Simulation summary

formula & space group & system & theory & remark & result \\
\hline
In2V3TiB2 & P3m1, No. 156 & - & SevenNet-0 (machine-learned potential) & - & formation energy -0.31 eV/atom \\
Na3Ba3Sb2Bi & P-62m, No. 189 & - & LDA & - & calculated band gap 0.60 eV \\
FeIr4Cd3 & P4/mmm & - & MACE-MPA-0 (machine-learned potential) & - & elastic constant C11 276.4 GPa; elastic constant C12 79.14 GPa; elastic constant C13 175.2 GPa; elastic constant C33 172.8 GPa; elastic constant C44 103.2 GPa \\
RhOsSr2O6 & R-3, No. 148 & - & r²SCAN & - & density 7.582 g/cm³; mean distance to the nearest neighbour 2.080 Å; lattice constant a 5.662 Å; lattice constant c 13.36 Å; mean distance from the Os site to its 6 nearest neighbours 1.975 Å \\
Sn2Cu3Co3 & Pmmm, No. 47 & - & vdW-DF-cx & - & magnetic moment 0.16 μB/atom \\
HgMn3S2Se2 & R3m, No. 160 & - & PBEsol & - & calculated band gap 0.00 eV \\
CrRbSe2 & R-3m, No. 166 & parallel (FM) spin order & LDA & - & magnetic moment 0.75 μB/atom \\
Bi2SbGaS6 & R3m, No. 160 & - & PBEsol+D3(BJ) & doubtful & electron effective mass 0.31 m_e \\
Pt3RhIrLa & Imma, No. 74 & - & vdW-DF-cx & - & density of states within about 0.4 eV of the Fermi level 0.780 states/eV per atom \\
Zr2Pt2S6TeSe & P1 & - & r2SCAN+D3(BJ) & - & calculated band gap 0.41 eV \\
AuCu2Ag & I-4m2 & - & WC & - & density of states within about 0.2 eV of the Fermi level 0.269 states/eV per atom; mean Fermi velocity 11.81 10⁵ m/s \\
MgCaSr2Cl8 & Cmmm, No. 65 & (100) in-plane biaxial strain of -1% & TM & - & energy relative to the unstrained cell 1.614 meV/atom; mean in-plane stress, positive in tension -0.811 GPa \\
rock-salt ZnO & Fm-3m & +1.5% uniaxial strain along [001] & PET-OMat-S (machine-learned potential) & - & energy relative to the unstrained cell 0.606 meV/atom; uniaxial stress, positive in tension 1.305 GPa \\
Pd2Co2Fe7Mn3 & P4mm, No. 99 & - & r²SCAN & doubtful: the result may owe much to the strain of another method's geometry & largest spin moment on one atom 3.047 μB \\
C4H6N4O4 & R-3, No. 148 & under an applied pressure of 6 GPa & rVV10 & - & lowest optical phonon at the zone centre (negative if imaginary) 58.93 cm⁻¹ \\
Nb5W4 & I4/mmm & -1% biaxial strain in the (001) plane & BLYP & - & density of states within about 0.2 eV of the Fermi level 0.714 states/eV per atom \\
Zn2Cu4SiGeS8 & C2, No. 5 & uniaxial strain ε = +2% along [010] & HSE06 & - & lattice constant a 7.478 Å; lattice constant b 10.67 Å; lattice constant c 7.484 Å; density 4.128 g/cm³; mean distance to the nearest neighbour 2.240 Å; shortest distance from S to its first shell of neighbours 2.148 Å \\
ScSe3 & Cmcm, No. 63 & uniaxial strain ε = -1.2% along [010] & r2SCAN+D3(BJ) & - & density of states within about 0.2 eV of the Fermi level 0.165 states/eV per atom; energy relative to the unstrained cell 0.944 meV/atom; uniaxial stress, positive in tension -0.987 GPa \\
Fe4O5 & I4/m, No. 87 & - & HSE06 & - & largest spin moment on one atom 3.992 μB \\
Cd2BeSSe2 & Imm2, No. 44 & - & LMBJ & - & hole mass (harmonic mean over directions) 0.482 m_e \\
Ga2Y2Sc3N7 & R3m, No. 160 & (0001)-plane biaxial strain: +2.4%, cell clamped out of plane & PBEsol & - & hole mass (harmonic mean over directions) 0.513 m_e; energy relative to the unstrained cell 18.91 meV/atom; mean in-plane stress, positive in tension 10.61 GPa \\
Cu4Ti3Nb2 & P-3m1, No. 164 & - & SevenNet-l3i5 (machine-learned potential) & - & shear modulus (Hill average) 27.36 GPa; Young's modulus (Hill average) 77.37 GPa; elastic constant C11 220.7 GPa; elastic constant C12 132.1 GPa; elastic constant C13 101.4 GPa; elastic constant C33 241.3 GPa \\
Al4B3As7 & R3m, No. 160 & at the lattice parameters of Ga4B3As7 & LDA & - & calculated band gap 0.68 eV \\
Ti5ZrC4 & P3m1, No. 156 & - & PBEsol & - & formation energy -0.75 eV/atom \\
PdCuSn4 & P4/mmm & - & PBEsol & - & volume 22.0 Å³/atom \\
Ir3Te2 & R32, No. 155 & - & HSE06 & - & calculated band gap 0.00 eV \\
C12H4P2Se2 & P-1 & - & rVV10 & doubtful & electron effective mass 1.46 m_e \\
PrMnTiSn2 & I-4m2 & - & r²SCAN & doubtful & calculated band gap 0.00 eV \\
HfTa2Sr3O9 & P-3m1, No. 164 & - & TM & - & volume 13.4 Å³/atom \\
CrV2Te6 & C2/m, No. 12 & - & MS-B86bl & - & magnetic moment 0.57 μB/atom \\
Hg3Cd2S2Te3 & Cm, No. 8 & - & Stillinger-Weber (force field) & - & volume 29.9 Å³/atom \\
PbO2 & Pnma, No. 62 & (010) in-plane biaxial strain of -0.75% & HSE06 & doubtful & calculated smallest direct gap 0.578 eV \\